formula  space group  system  method  remark  average volume per atom [Å³ per atom]
As1 B2 P1  No. 115  superlattice with 3/3 periodicity  DFT-PBEsol  -  13
Ca1 In2 Se4  No. 97  -  DFT (r2SCAN)  -  28
Ca2 Pd1 Si1  No. 38  -  OFR2  -  24
Ba9TeSe2  C2/m  -  hybrid DFT (HSE06)  -  56
Ca1 Cu1 O2  No. 123  uniaxially strained by -0.75% along [110]  PET-MAD-S 1.6 (machine-learned potential)  -  12
Co2 Si4 V1 W1 Zr2  No. 21  -  hybrid DFT (HSE06)  doubtful  15
Ca1 O3 Pd1  No. 12  -  vdW-DF  -  13
Au1 Pt1 Sr1 Zn1  No. 160  -  DFT-PBEsol  -  22